First-principles data

HISS gives a lead-on-germanium substitution in epsilon-Fe₃Ge (dopant: Pb, 25%) (remark: doubtful: the cells may be in different spin or electronic states, so their differences needn't come from the stated change) an electronic DOS in a window of about ±0.4 eV centered on the Fermi energy of 0.339 states/eV per atom, a spin polarization ratio near the Fermi energy of -33.15 %, a net magnetic moment of the simulation cell (spin only) of 35.38 μB and a maximum local spin moment of 3.149 μB.
HSE predicts that the (110) surface of HfRuCoAl (#216) (film 6.5 angstroms in thickness) has an electronic DOS in a window of about ±0.2 eV centered on the Fermi energy of 0.410 states/eV per atom.